According to r2SCAN+rVV10//rev-vdW-DF2, the splitting of adsorbed CO into C and O adatoms on Al/Ir-terminated IrAl(110) (remark: not checked against measurements) has a reaction energy (each species adsorbed separately) of 1.54 eV. According to rev-vdW-DF2, the dissociation of adsorbed SiH₂Cl₂ into adsorbed SiH₂Cl and Cl on Mo(321) (remark: not checked against measurements) has a reaction energy (each species adsorbed separately) of -3.46 eV. According to RPBE//rev-vdW-DF2, CHCHCCHCH* → CHCHC* + C₂H₂* over the Si-terminated (011) facet of PtSi (b < a < c) (remark: not checked against measurements) has a reaction energy (each species adsorbed separately) of 1.37 eV. At the HSE06-D3(BJ)//r2SCAN+rVV10 level, the reaction [C6H5S]* + HfCp(NMe2)3 → NMe2* + [C6H5S]Hf(C5H5)(NMe2)2 (HfCp(NMe2)3 = (cyclopentadienyl)tris(dimethylamido)hafnium) at a full inhibitor layer of benzenethiol (bound by PhSH + OH* → C6H5S* + H2O; 4.2 per nm²) on amorphous HfO₂ with 6.7×10¹⁴ OH/cm² (lateral cell area: 1.19 nm²) (remark: not checked against measurements; one patch of a glass that a learned potential made) shows a reaction energy (from the separated reactants to the adsorbed products) of -0.72 eV and a reaction energy (from the separated reactants to the separated products) of 0.19 eV. At the rev-vdW-DF2 on r2SCAN+rVV10 geometries level, the reaction Hf-N + NH3 → Hf-NH2 + H-N of one molecule with one Hf-N bond in Hf₂Si₂O₅N₂ in non-crystalline form (at one 2.01 Å bond picked for a low transition state and for a low product, with the attacked Hf bonded to 4 O and 2 N, and the leaving N to 2 Si and 1 Hf at angles of 121° and 138° to the bond) (remark: the same calculation in r2SCAN+rVV10 missed its lab check on reaction energies; a learned potential made the glass; other bonds change too; the search is unsure in glasses with a metal; the attacked bond doesn't fully break) shows a reaction energy (from the free gas and the empty glass, negative if favourable) of -1.32 eV. According to RPBE//rev-vdW-DF2, the dissociation of adsorbed CH₂N into adsorbed CH₂ and N on W(110) (remark: not checked against measurements) has a reaction energy (each species adsorbed separately) of -0.69 eV. At the optB88-vdW//rev-vdW-DF2 level, the dissociation of adsorbed BCl₂ into adsorbed BCl and Cl on Co(0001) (remark: not checked against measurements) shows a reaction energy (each species adsorbed separately) of -0.95 eV. At the RPBE//rev-vdW-DF2 level, the reaction H2O* → OH* + H* on Ir(111) precovered with 5.8 O per nm² (1.03 nm² cell) (remark: not checked against measurements) shows a reaction energy (each species adsorbed separately) of 0.53 eV. At the r2SCAN+rVV10 level, the reaction O-H* + Ru(EtCp)2 → O-Ru(EtCp)* + EtCpH (Ru(EtCp)2 = bis(ethylcyclopentadienyl)ruthenium) at a full inhibitor layer of bis(dimethylamino)dimethylsilane (bound by SiMe2(NMe2)2 + H* → SiC4H12N* + C2H7N; 0.7 per nm²) on methylated amorphous SiO₂ as a model for SiOCH, with 2.8 Si–CH₃ nm⁻² and 1.4 OH nm⁻² (lateral cell area: 1.45 nm²) (remark: not checked against measurements; one patch of a glass that a learned potential made; the slab may have a lower form) shows a reaction energy (from the separated reactants to the adsorbed products) of 0.94 eV and a reaction energy (from the separated reactants to the separated products) of 2.40 eV. According to rev-vdW-DF2, the reaction H2* → 2 H* on Rh(111) precovered with 1.3 (Cp) per nm² (1.57 nm² cell) (remark: not checked against measurements; it may split as it lands) has a reaction energy (each species adsorbed separately) of -0.65 eV. According to optB88-vdW//rev-vdW-DF2, the reaction SiIOC(CH3)(CHC(CH3)(O))* → acac* + SiI* on Si-terminated MnP-type RhSi(011) (axes b < a < c) (acac: acetylacetonate) (remark: not checked against measurements) has a reaction energy (each species adsorbed separately) of 1.07 eV. According to r2SCAN+rVV10//rev-vdW-DF2, H atom transfer from adsorbed CH₂CH to the Si-terminated Mo₃Si(110) surface, leaving CH₂C* (remark: not checked against measurements) has a reaction energy (each species adsorbed separately) of 0.33 eV. At the HSE06-D3(BJ)//r2SCAN+rVV10 level, the reaction O-H* + MoCl5 → O-MoCl4* + HCl on 4H-SiC(0001) with 1 ML of OH (one atop each surface Si) (lateral cell area: 0.98 nm²) (remark: not checked against measurements; on the hexagonally stacked one of this polytype's two terraces) shows a reaction energy (from the separated reactants to the adsorbed products) of -0.74 eV, a reaction energy (from the separated reactants to the separated products) of -0.41 eV and a desorption energy of the gaseous product of 0.33 eV. According to rev-vdW-DF2//r2SCAN+rVV10, the reaction CoCp(CO)2 → Co(C5H5)(CO)* + CO* (CoCp(CO)2 = dicarbonyl(cyclopentadienyl)cobalt) at a full inhibitor layer of butanethiol (bound by BuSH → C4H9S* + ½ H2; 5.7 per nm²), less one molecule per cell, on clean (0001) facet of Ru (lateral cell area: 1.57 nm²) (remark: not checked against measurements; its electronic state is in doubt; the inhibitors move aside, over an unknown barrier) has a reaction energy (from the separated reactants to the adsorbed products) of -1.54 eV. According to ωB97M-V//r2SCAN+rVV10, the reaction Hf(OtBu)4 → Hf(OtBu)3* + OtBu* (Hf(OtBu)4 = tetrakis(tert-butoxo)hafnium) on amorphous Al₂O₃ with 7.2×10¹⁴ OH/cm² (lateral cell area: 2.22 nm²) (remark: not checked against measurements; one patch of a glass that a learned potential made; other bonds change too; the slab has a lower form) has a reaction energy (from the separated reactants to the adsorbed products, with the surface annealed) of -2.15 eV. According to rev-vdW-DF2//r2SCAN+rVV10, the reaction 2 P (top layer) → P2(g) + a dimer vacancy (desorption of a group V dimer) at the two atoms of one dimer (bare P and bare P) on clean GaAs(001)-β2(2×4) (the dimer is a top one, 2.55 nm² cell) (remark: not checked against measurements) has a reaction energy (to the separated products) of 2.72 eV. According to r2SCAN on r2SCAN+rVV10 geometries, the reaction Si-O + HBr → Si-Br + H-O of one molecule with one Si-O bond in amorphous Si2N2O (at one 1.62 Å bond picked for a low transition state, with the attacked Si bonded to 2 O and 2 N, and the leaving O to 2 Si at an angle of 120° to the bond) (remark: the same calculation in r2SCAN+rVV10 missed its lab check on reaction energies; a learned potential made the glass; the attacked bond doesn't fully break) has a reaction energy (from the free gas and the empty glass, negative if favourable) of 1.03 eV. At the r2SCAN+rVV10 level, the reaction [CH3O]* + Ru(EtCp)2 → EtCp* + [CH3O]Ru(EtCp) (Ru(EtCp)2 = bis(ethylcyclopentadienyl)ruthenium) at a full inhibitor layer of trimethoxy(phenyl)silane (bound by SiPh(OMe)3 → SiC8H11O2* + CH3O*; 1.1 per nm²) on bare TiN(100) slab (lateral cell area: 1.78 nm²) (remark: not checked against measurements) shows a reaction energy (from the separated reactants to the separated products) of 3.67 eV. At the r2SCAN+rVV10 level, the reaction MoCl5 → MoCl4* + Cl* at a full inhibitor layer of (dimethylamino)trimethylsilane (bound by SiMe3(NMe2) + H* → SiC3H9* + C2H7N; 3.0 per nm²), less one molecule per cell, on hydroxylated (1̄11) surface of monoclinic ZrO₂, with 4.5 bridging OH groups per nm² (lateral cell area: 1.33 nm²) (remark: not checked against measurements; other bonds change too) shows a reaction energy (from the separated reactants to the adsorbed products) of -1.89 eV. According to RPBE//rev-vdW-DF2, the elementary step CH₃NHCHCH₂* → CH₃NHCHCH* + H* at the Co/Si-terminated (100) surface of CoSi (remark: not checked against measurements) has a reaction energy (each species adsorbed separately) of 0.35 eV. At the RPBE//rev-vdW-DF2 level, the step NH₃* + F* → NH₂* + HF* on NiSi₂(111) with Si termination (remark: not checked against measurements) shows a reaction energy (each species adsorbed separately) of 1.22 eV. At the rev-vdW-DF2 level, the reaction SiF3* → SiF2* + F* on Si-terminated NbSi2(10-12) (remark: not checked against measurements) shows a reaction energy (each species adsorbed separately) of 0.26 eV. According to r2SCAN+rVV10//rev-vdW-DF2, the reaction Al(C2H5)2(dmap)* → Al(C2H5)2* + dmap* on Al-terminated θ-CuAl2(001) (dmap: 1-dimethylamino-2-propoxide) (remark: this method puts whole depositions too far uphill) has a reaction energy (each species adsorbed separately) of 0.04 eV. At the optB88-vdW//rev-vdW-DF2 level, the reaction CO* → C* + O* on Si-terminated hexagonal MoSi2(10-11) (remark: not checked against measurements) shows a reaction energy (each species adsorbed separately) of -0.81 eV.